1. the reaction 5 TiI4(g) + 29/3 SiH3CH3(g) → Ti5Si3(s) + 20/3 SiI3CH3(g) + 13 H2(g) + 3 CH4(g): CCSD(T) with measured sublimation enthalpies and rev-vdW-DF2's formation energy of the solid ΔH_rxn(298 K) -1.87 eV
2. wurtzite AlN (P63mc), Hf on Al's site next to Zr on Al's site, in its lowest form at each charge: r2SCAN (remark: not checked against measurements) lowest principal value of the elastic dipole tensor for q = +1, EF = E_VBM (positive = expansive) 20.4 eV, P2 (principal elastic dipole components ordered P1 ≤ P2 ≤ P3, positive = expansive), q = +1, EF = E_VBM 24.0 eV, elastic dipole tensor, max. principal value (q = +1, EF at VBM, > 0 for expansion) 25.8 eV
3. clean Pt(111), ordered monolayer of the alcohol C12H26O (R-OH → RO* + ½ H2, R = dodecyl), 3.75 molecules per nm², 1 per cell: r2SCAN+rVV10 on rev-vdW-DF2 geometries (remark: not checked against measurements) ΔE_rxn per molecule (vs uncoated surface + gas, negative if favourable) -0.72 eV, substrate work function before coating 5.84 eV
4. diamond (C), nearest-neighbor S_C–Mg_C pair, charge -2, atom: S with 4 C at 1.75 to 1.94 Å and 1 Mg at 2.18 Å, part of the defect: PBEsol ΔSCF on r2SCAN geometries (remark: such values missed their lab check, which had only other elements; one k-point can split like atoms by about 0.3 eV) ΔEB(S 2p) relative to S_C (q = +2) -7.22 eV
5. reaction Ir(acac)(CO)2* + O* → Ir(CO)2* + CH3C(O)2CHC(CH3)O* on Ir(100), acac: acetylacetonate: rev-vdW-DF2 (remark: this method missed its lab check; only an estimate, as no saddle converged) energy barrier measured from the isolated adsorbed reactants 0.94 eV
6. elementary step SiH2I2* → SiH2I* + I* on CoSi(100) (Co/Si termination, CH2CHCH2 precoverage 3.4 nm⁻²), 1.17 nm² cell: harmonic transition-state theory on optB88-vdW//rev-vdW-DF2 (remark: the same calculation in rev-vdW-DF2 missed its lab check on clean surfaces' barriers; the barrier may be too high, as the path starts above the reactants' lowest state; the layer rearranges into a higher form than its reference, and a lower one may exist) common logarithm of the reaction probability per surface collision from the gas phase at 300 °C, layer blocking not included 0.0
7. Ta (Im-3m), interstitial B, most stable site, B next to 6 Ta, B taken from B2H6 with release of H2: PBEsol on rescaled r2SCAN geometries (remark: the same calculation in r2SCAN missed its lab check on heats of solution) dissolution energy neglecting zero-point vibrations 0.27 eV, energy of solution corrected for zero-point vibrations using r2SCAN frequencies -0.04 eV
8. a 5-atom Mn cluster on bare C54-TiSi2(001), lowest form found, unreacted with the surface: RPBE (remark: the same calculation in r2SCAN+rVV10 missed its lab check; rests on an intact structure that is metastable against reacting with the surface; the thin slab distorts; the surface is metastable, as it has a lower form) energy gain per atom on clustering of isolated adatoms (positive if clustering is favourable) 0.52 eV, adatom detachment energy (one atom, final state an isolated adatom) 0.60 eV, per-atom atomization energy of the supported cluster, to free atoms and the bare surface 2.68 eV, splitting energy into 3-atom + 2-atom adsorbed clusters 0.21 eV
9. interstitial carbon near the 4H-SiC(0001)/Al2O3 interface, 1.7 Å into the amorphous Al2O3 from interface 2, the C face, (000-1), of 4H-SiC against Al2O3, bonded to 1 Al + 2 O at charge 0, bonded to 2 Al + 1 O at charge -4: r2SCAN (remark: one site in one model; includes a wider rearrangement of the stack; its rebonding leaves an atom further out short of a bond; involves a charge that breaks a bond of the interface's own; the defect moves or rebonds away from this site; not converged with the cell's size; the same calculation in HSE06 missed its lab check) E(0/-1) − EV in terms of the 4H-SiC valence band edge 0.55 eV, E(-1/-2) − EV in terms of the 4H-SiC valence band edge 0.84 eV
10. GaAs(001)-β2(2×4), clean, reaction Sb(CH3)3(g) → Sb(CH3)2* + CH3* (dissociative adsorption; Sb(CH3)2 goes to the As atom and CH3 to the Ga atom) at a threefold atom at the trench's edge and the dimer atom that it bears (bare Ga and bare As), 2.55 nm² cell: transition-state theory on HSE06-D3(BJ)//r2SCAN+rVV10 (remark: r2SCAN+rVV10 missed its lab check on barriers; a higher saddle may lie on the way; a lower path may exist) log10(rate/s⁻¹) per free site from the gas at 1 Torr, 400 °C -3.3, log10(rate/s⁻¹) per free site from the gas at 1 Torr, 550 °C -2.6, log10(rate/s⁻¹) per free site from the gas at 1 Torr, 700 °C -2.1, log10 of the rate coefficient in s⁻¹ for crossing the barrier out of the adsorbed state at 400 °C -2.0, log10 of the rate coefficient in s⁻¹ for crossing the barrier out of the adsorbed state at 550 °C 0.6, log10 of the rate coefficient in s⁻¹ for crossing the barrier out of the adsorbed state at 700 °C 2.4
11. IrCl(CO) adsorbed on Si-terminated IrSi(011) (b < a < c) precovered with 2.5 Cl nm⁻², 1.57 nm² cell: optB88-vdW//rev-vdW-DF2 (remark: the same calculation in rev-vdW-DF2 missed its lab check on clean surfaces; an adsorbed state may be short-lived) formation energy relative to Ir(s), CH4(g), H2O(g), HCl(g) and H2(g) 0.29 eV, adsorption energy relative to that on the clean surface (positive = destabilized) 0.01 eV
12. an extra Na atom in amorphous Ni50Zr50, relaxed from the largest voids, mean over sites: PBEsol on r2SCAN geometries (remark: not checked against measurements; a learned potential made the glass; other atoms move most in some hops) solution energy at the saddle point of the lowest-barrier hop, relative to bulk Na 3.24 eV
13. alpha-quartz SiO2 (P3221), nearest-neighbor Zr_Si–Sn_Si pair, charge +1, spin 1/2, about C1 symmetry, nucleus: Sn with 4 O at 1.90 to 2.01 Å, part of the defect, 2.01 Å from the atom with the most spin: HSE06 (remark: the isotropic part lacks core polarization) smallest-magnitude principal value of the ¹¹⁹Sn hyperfine tensor 408 MHz, A(¹¹⁹Sn) principal value (middle in magnitude) 416 MHz, largest-magnitude principal value of the ¹¹⁹Sn hyperfine tensor 452 MHz
14. subsurface O interstitial in Ru(10-11), the most weakly bound atom of an adsorbed layer of 10.6 O atoms/nm² (7 per cell), with the others left on the surface, most stable site 2.15 to 4.3 Å deep: rev-vdW-DF2 max. host atom displacement (combined effect of all O in the cell) 0.57 Å, total strain energy of the substrate in the simulation cell, arising from all its O atoms 2.97 eV
15. SiH3Cl* → SiH2Cl* + H* on Cl-precovered, Si-terminated Mo3Si(110) (8.9 Cl/nm²), 1.35 nm² cell: rev-vdW-DF2 (remark: not checked against measurements) reaction energy E_rxn, non-interacting separate adsorbates 0.68 eV
16. the reaction Rh(hfac)(CO)2* + O* → Rh(CO)2* + CF3C(O)2CHC(CF3)O* on Rh(211) precovered with 5.6 O per nm², 1.78 nm² cell, hfac: hexafluoroacetylacetonate: rev-vdW-DF2 (remark: this method missed its lab check on clean surfaces' barriers; the layer rearranges into a higher form than its reference, and a lower one may exist; the barrier may be too low, as DFT didn't follow the whole path; DFT didn't follow the whole path) energy barrier measured from the isolated adsorbed reactants 1.16 eV
17. amorphous indium gallium oxide with an atomic In:Ga ratio of 1:5, O atom (bonded to 3 Ga; 3.17 Å from the defect) at an O vacancy (charge +2; the missing O was bonded to 1 In and 2 Ga; nearest metals In at 2.3 Å, Ga at 2.5 Å, Ga at 2.9 Å, Ga at 3.1 Å and Ga at 3.3 Å): r2SCAN (remark: not checked against measurements; a learned potential made the glass; includes a lasting rearrangement of the glass; without the cell's charged background, about 0.2 eV higher per unit of positive charge; with the core hole its sign may differ) O 1s binding energy shift in the initial-state approximation, relative to the O mean in the pristine film 0.22 eV, defect-induced initial-state shift in the O 1s binding energy of the same atom 0.03 eV
18. gaseous Mo(NH2)3, name: triamidomolybdenum: G0W0@ωB97X-D3(BJ)//ωB97X-D3(BJ) (remark: not checked against measurements) binding energy of occupied level 7, counted from the highest, with levels of like energy grouped 13.4 eV, binding energy of occupied level 8, counted from the highest, with levels of like energy grouped 15.8 eV, binding energy of occupied level 9, counted from the highest, with levels of like energy grouped 25.4 eV
19. gaseous MoCp2(OH)2, name: bis(cyclopentadienyl)dihydroxomolybdenum: binary-encounter-Bethe (BEB) theory on G0W0 levels//ωB97X-D3(BJ) (remark: not checked against measurements) σ_ion (total, electron impact, 50 eV) 33.6 Å², σ_ion (total, electron impact, 70 eV) 35.4 Å², σ_ion (total, electron impact, 100 eV) 34.5 Å², σ_ion (total, electron impact, 200 eV) 27.5 Å², σ_ion (total, electron impact, 500 eV) 16.2 Å², σ_ion (total, electron impact, 1000 eV) 9.83 Å²
20. single Sb adatom at a triangular-microfacet step edge (B step) on the (0001) face of Hf: transition-state theory on PBEsol (remark: the same calculation in r2SCAN+rVV10 missed its lab check on barriers; only a scale, as the barrier is under 3 kT) per-path rate constant for adatom hopping on the terrace at 250 °C 2e+11 s⁻¹, per-path rate constant for adatom hopping on the terrace at 400 °C 3.2e+11 s⁻¹
21. Si(100)-2×1 surface saturated with H–Si–Si–OH dimers, all oriented the same way within a row, O atom (in a molecule with no bond to the surface; bonded to C; accepting an H bond from O) of intact adsorbed CF3COOH, coverage 0.85 per nm²: r2SCAN ΔSCF on r2SCAN+rVV10 geometries (remark: not checked against measurements; the surface is metastable, as it has a lower form; at best metastable, as a reacted form is lower) initial-state contribution to the oxygen 1s chemical shift from oxygen bonded to carbon in CF3COOH vapour -0.31 eV
22. LiF(100), reaction Li* + DME(g) → Li(DME)* (DME = 1,2-dimethoxyethane) at a top Li atom (originally bonded to 5 F), 1.18 nm² cell: ωB97M-V//r2SCAN+rVV10 (remark: not checked against measurements) reaction energy of the ligand uptake step -0.66 eV
23. single In adatom at an A step (with a square microfacet) of Pd(111): PBEsol energy change for attachment to the step from the lower terrace, relative to the terrace site -0.825 eV
24. GaP (gallium phosphide), nearest-neighbor Va_Ga–N_P pair, in its lowest form at each charge: r2SCAN (remark: not checked against measurements) ΔV_rel (q = -2, EF = EV) -24.2 Å³, trace of the relaxation volume tensor for q = -2, EF at the CBM -18.1 Å³, lower bound over defect orientations of the formation energy change per unit tensile biaxial strain in the (001) plane, charge -2, Fermi level at VBM 123 meV/%, upper bound over defect orientations of the formation energy change per unit tensile biaxial strain in the (001) plane, charge -2, Fermi level at VBM 167 meV/%, rate of change of the formation energy with uniaxial-stress tensile strain along [110], q = -2, Fermi energy at the valence band edge, lowest value over orientations 35 meV/%, upper limit over orientations of the formation energy vs. tensile strain slope, uniaxial stress along [110], charge -2, Fermi energy at the valence band edge 129 meV/%
25. pre-reaction complex of the gas-phase ligand exchange Ti(CH3)Cl3 + Al(C2H5)3 → Ti(C2H5)Cl3 + Al(C2H5)2(CH3), singlet: ωB97M-V//ωB97X-D3(BJ) (remark: not checked against measurements) enthalpy relative to the separated reactants at 298 K -30.8 kJ/mol
26. amorphous In-Ga-Zn oxide (In:Ga:Zn = 2:1:1), In atom (with a share of the trapped electrons; neighbours O at 2.07, 2.12, 2.17, 2.22 and 2.46 Å; nearest metal In at 2.82 Å; 2.6 Å from the defect) at an O vacancy (charge 0; the missing O was bonded to 2 In, 1 Ga and 1 Zn; nearest metals Ga at 2.2 Å, Zn at 2.2 Å, In at 2.3 Å, In at 2.6 Å and In at 3.0 Å): r2SCAN ΔSCF (remark: not checked against measurements; a learned potential made the glass; includes a lasting rearrangement of the glass) In 3d BE shift vs. mean In BE of the defect-free film -0.44 eV
27. monoclinic ZrO2 (P21/c), Ge on Zr's site next to Si on Zr's site, charge +1, spin 1/2, about C1 symmetry, nucleus: Zr with 7 O at 2.00 to 2.44 Å, 2.12 Å from the atom with the most spin: HSE06 (remark: the isotropic part is numerically unsure by about 3 MHz; the isotropic part lacks core polarization) zirconium-91 principal hyperfine coupling (smallest in magnitude) 11.4 MHz, intermediate-magnitude principal value of the ⁹¹Zr hyperfine tensor 12.4 MHz, largest-magnitude principal value of the ⁹¹Zr hyperfine tensor 14.2 MHz
28. α-Al2O3 (R-3c), C on O's site next to Ga on Al's site, charge -1, spin 1/2, about C1 symmetry, nucleus: C with 1 Ga at 1.86 Å and 3 Al at 1.89 to 1.98 Å, part of the defect and with the most spin: DD-PBE0 on HSE06 geometries isotropic ¹³C hyperfine coupling constant 39.6 MHz, dipolar ¹³C hyperfine coupling constant T (A∥ = a_iso + 2T) 65.9 MHz, Voronoi atomic spin population ρ 0.741 electrons
29. hexagonal La2O3, nearest-neighbor Va_La–Hf_La pair, charge -3, spin 1/2, about C1 symmetry, nucleus: O with 4 La at 2.32 to 2.45 Å, 4.65 Å from the atom with the most spin: HSE06 (remark: not fully relaxed; probably depends on the cell's size) smallest-magnitude principal value of the ¹⁷O hyperfine tensor 1.69 MHz, principal component of A(¹⁷O) with the second-largest magnitude 1.86 MHz, oxygen-17 hyperfine interaction tensor eigenvalue farthest from zero -10.4 MHz, core spin-polarisation contribution to A_iso(¹⁷O) 2.85 MHz
30. cleavage of the Ge-Ge linkage in the Ge cluster model Ge(GeH3)3-GeH3 by aqueous HF together with H3O⁺, 3 further explicit waters, etchant at 1 mol/L, its parts already together, dissociative path: ωB97M-V/SMD//B3LYP-D4 (remark: this method missed its lab check; the change with temperature is unreliable; ωB97M-V's barriers for Ge and SiGe are far above those from measured etch rates) overall free-energy barrier ΔG‡ (80 °C, largest climb from the reactants or any earlier minimum) 182.2 kJ/mol, log₁₀(k_TST/s⁻¹) per bond (80 °C, [preassociated etchant] = 1 M) -14.1
31. amorphous LaAlO3, reaction Al-O + CH3OH → Al-OCH3 + H-O of one molecule with one Al-O bond, at one 1.81 Å bond picked as typical, with the attacked Al bonded to 4 O, and the leaving O to 2 Al and 2 La at angles of 94°, 97° and 158° to the bond: PBE0-D3(BJ) on r2SCAN+rVV10 geometries (remark: not checked against measurements; a learned potential made the glass; other bonds change too; the search is unsure in glasses with a metal) ΔE(free molecule + empty glass → pre-reaction complex) 1.73 eV
32. TiN(001)/m-ZrO2(010)/TiN(001) (+5.5 O/nm²), Ti atom (bonded to 5 N at 1.96 to 2.19 Å and 1 Cl at 2.49 Å; bonded to the added Cl; 2.4 Å into the electrode from the electrode's outer plane) at Cl on N's site (in the electrode's outer plane) in a stack: r2SCAN ΔSCF (remark: atoms' shifts narrowly missed their lab check; one small model of the interface) Fermi-level-referenced Ti 2p3/2 binding energy (calibrated with one measured line) 455.09 eV, Ti 2p binding energy shift with respect to the average peak position within the electrode without the defect 0.04 eV